Simulation summary

crystal; symmetry; system; method; remark; result
one H2S molecule on freestanding 1H-MoS2 monolayer with a one-ring vacancy cluster of three Mo and three S atomic columns; -; -; rev-vdW-DF2 on r2SCAN+rVV10 geometries; "r2SCAN+rVV10 missed its lab check on the few such cases measured; the empty sheet may be in a higher spin state; one such state, which may not be the lowest"; relative energy of the dissociated chemisorbed state (free-gas reference) -2.07 eV
NiAl; Pm-3m; He bound to the Ni vacancy; RPBE on rescaled r2SCAN geometries; not checked against measurements; "log10 of the vacancy concentration per host atom required to trap 50% of the He at 100 °C -38.7; log10 of the vacancy concentration per host atom required to trap 50% of the He at 400 °C -21.1; log10 of the vacancy concentration per host atom required to trap 50% of the He at 800 °C -12.9"
H2O2 oxidation of the Si-H bond in SiH(NH2)2-H, a cluster model of hydrogen-rich nitride or polysilazane, in water; -; 3 additional explicit water molecules, 1 M etchant, stepwise oxidation; r2SCAN-D4/SMD//B3LYP-D4; this method missed its lab check; "ΔG of the reactant complex vs. separated reactants (25 °C) 10.4 kJ mol⁻¹; Gibbs activation energy ΔG‡ of TS1 measured from the separate reactants (2 H transfers with formation of the Si-O bond, 25 °C) 45.6 kJ mol⁻¹; Gibbs free energy of the first intermediate (adduct) relative to the separated reactants at 25 °C 32.0 kJ mol⁻¹; ΔG of the second intermediate vs. separated reactants (adduct, 25 °C) -18.3 kJ mol⁻¹; Gibbs free energy of TS3 (Si–O bond formation with H transfer) relative to the separated reactants at 25 °C 26.8 kJ mol⁻¹; ΔG(INT3, adduct) vs. separated reactants at 25 °C 7.9 kJ mol⁻¹"
atomic hydrogen adsorbed on the Si-terminated (10-12) surface of TaSi2 with 7.9 preadsorbed CH3 per nm²; -; lateral cell area: 1.53 nm²; rev-vdW-DF2; "this method missed its lab check on clean surfaces; the surface itself rearranges; the layer has a lower arrangement that the search missed"; "H2(g)-referenced formation energy -0.73 eV; ΔΔE_ads vs. clean surface (positive = weaker binding) -0.37 eV"
hydroxylated monoclinic ZrO2(-111), with 4.5 bridging OH per nm²; -; "surface O atom (bonded to 2 Zr, and to Zr of the adsorbate; 0.3 Å below the adsorbate-free surface's top heavy atom; one of 2 alike) beside the adsorbed product of the step O-H* + (O)2Zr(C5H5)(NMe2)* → (O)3Zr(C5H5)* + HNMe2 (earlier: ZrCp(NMe2)3 binds at O-H and loses NMe2 as HNMe2, then the grafted group loses NMe2 as HNMe2 to another O-H), coverage 0.75 per nm²"; r2SCAN on r2SCAN+rVV10 geometries; the product may have lower forms; "initial-state Bader charge of O (no core hole) -1.30 e; final-state partial charge on O from Bader analysis, including the charge of the core hole -0.80 e; spread of initial-state O 1s binding-energy shifts over like sites (maximum minus minimum) 0.25 eV"
interstitial H near the Ge(110)/GeO2 interface; -; Δz = 7.7 Å into Ge from interface 1, 2 Ge bonded in the +1 state, 1 Ge in the -1 state; HSE06 hybrid DFT; "one site in one model; a metastable level; its depth differs with its charge; this method missed its lab check"; "thermodynamic charge-state transition energy (0/-1) from the top of the germanium valence band 0.03 eV; Ec − E(0/-1), Ge 0.63 eV; defect level (0/-1) above EV of a-GeO2 3.23 eV; energy from the 0/-1 transition level up to the amorphous GeO2 CBM 1.95 eV"
trisilylamine adsorbed on bare bixbyite Y2O3(111); -; non-dissociative adsorption, θ = 0.52 nm⁻²; r2SCAN+rVV10 in VASP; "not checked against measurements; at best metastable, as a reacted form is lower in r2SCAN+rVV10"; E_ads (negative for stable adsorption) -2.02 eV
Si; Fd-3m; cleavage along a (111) plane doped with Ge at Si sites, Ge on the relaxed fracture surface, cleaved across a 2.36 Å interplanar gap, 7.8 Ge atoms/nm² in the plane (1 per primitive planar cell), neutral supercell; r2SCAN meta-GGA; -; work function φ (of the face with Ge) 4.53 eV